Computed values

formula, space group, system, functional, result
cubic Ag9NTe3, Pm-3m, -, PBEsol, "Voigt-Reuss-Hill Poisson ratio ν_VRH 0.440; vL (polycrystal) 3.272 km/s; speed of sound (shear waves, polycrystal) 1.072 km/s; elastic-constant Debye temperature TD 133.7 K"
tetragonal tantalum monoarsenide, I41md, strained +5.4% in shear between [110] and [001], PBEsol, strain energy Es 14.01 meV/atom; shear stress 5.124 GPa
diaboleite (H4Pb2CuO4Cl2), -, -, PBEsol+U, maximum local spin moment 0.710 Bohr magnetons
monoclinic V2InO6, C2/m, -, TPSS, N(E) within ~0.2 eV of EF 0.277 states/eV per atom; spin polarization near the Fermi level 99.73 %; maximum local spin moment 0.509 Bohr magnetons
Nb2In, I4/mmm, -, PET-OMAD-S (machine-learned potential), E_f 0.02 eV/atom
hexagonal Ca3Ta2O3Se4, P63, -, SevenNet-l3i5 (machine-learned potential), E_f -1.97 eV/atom
La8Sc2Sb2SeS3, C2/m, -, r2SCAN, volumetric mass density 5.604 g/cm^3; average nearest-neighbor distance ⟨dNN⟩ 3.028 Å; lattice parameter along the a axis 13.73 Å; length of lattice vector b 8.456 Å; unit-cell parameter c 9.278 Å; conventional unit cell angle β 117.0 degrees
tetragonal Au2AlBSe4, I-4, at the lattice parameters of Ag2AlBSe4, HSE06, calculated band gap 1.19 eV